Task: estimate the PBEsol result for the band of the scissor of CH2 bonded to C and Mo (one mode per cell) at the reacting site after the step O-MoCl4* + AlEt3 → O-MoEtCl3* + AlEt2Cl (earlier: MoCl5 binds at O-H and loses Cl as HCl) on α-cristobalite SiO2(101) with 4.9 single silanols per nm² (1.6 nm² cell) (remark: not checked against measurements; another conformer than in r2SCAN+rVV10; the product may have lower forms).
Answer: IR intensity per cell with the field normal to the surface 4.6 km/mol